Within r2SCAN meta-GGA, trigonal Al₂CaGe₂O₈ in P3̄ is found to have a volume of 13.7 Å³/atom.

Ti3S in Cmcm (compare: mixture) was studied in RPBE, where its volume in RPBE equals 15.50 Å³ per atom and its formation energy in RPBE equals -0.756 eV per atom.

Within r2SCAN meta-GGA, LaRuSi3 in I4mm is found to have a volume of 18.1 Å³/atom.

Within r²SCAN+U, monoclinic MnP₄O₁₁(102̄) in P2₁/c is found to have an ionization potential of 6.71 eV.